{"compound": "MgS", "space_group": "P42/mnm", "method": "HSE", "cell parameter a [angstrom]": 6.829, "lattice constant c [angstrom]": 4.055, "theoretical density [g/cm³]": 1.980, "mean nearest-neighbour distance [angstrom]": 2.431, "minimum distance between any two atoms [angstrom]": 2.431, "experiment": "MgS (cubic, Fm-3m): density = 2.68 g/cm³ (theoretical density)"}
{"compound": "BiSb3Se4Te2", "system": "substitutional P impurity at the Te site (next to 1 Bi and 5 Sb) in a sheet, 1 in 4", "method": "r²SCAN", "cell parameter a [angstrom]": 4.071, "unit-cell parameter b [angstrom]": 7.228, "thickness excluding van der Waals radii [angstrom]": 7.322, "mean dopant-site bond length (CN = 6) [angstrom]": 3.081, "relative variation of the area per atom [%]": -1.721}
{"compound": "SnCdCu2Te4", "space_group": "I-42m", "system": "substitutional Ge impurity at the Cd site, 1 in 4", "method": "r²SCAN", "cell parameter a [angstrom]": 6.264, "lattice constant c [angstrom]": 12.39, "mean dopant-site bond length (CN = 4) [angstrom]": 2.878, "volumetric strain based on volume per atom [%]": 0.480}
{"compound": "TiHf2C3", "space_group": "P-3m1", "system": "substitutional Si impurity at the C site (site 3 of 4), 1 in 24", "method": "r²SCAN", "cell parameter a [angstrom]": 3.237, "lattice constant c [angstrom]": 15.82, "mean dopant-site bond length (CN = 6) [angstrom]": 2.449, "volumetric strain based on volume per atom [%]": 2.043}